[PBE] Ta3ZrC4 (space group Pmmm, orthorhombic): length of lattice vector a = 3.198 Å, lattice constant b = 4.521 Å, lattice constant c = 6.410 Å, ρ = 12.22 g cm⁻³, mean nearest-neighbour distance = 2.245 Å
[HSE06@PBE] Ge2Si (space group Imma, orthorhombic), shear strain of +2.25% between the [001] and [100] directions: theoretical smallest direct gap = 0.902 eV
[PET-MAD-S 1.6 (machine-learned potential)] Tl5CuSe8 (space group P-42m, tetragonal) (remark: without LO-TO splitting): highest optical phonon frequency at Γ = 196 1/cm
[PBE+U] Ni2K2Si2O7 (space group P-31m, trigonal): volume = 11.6 Å3/atom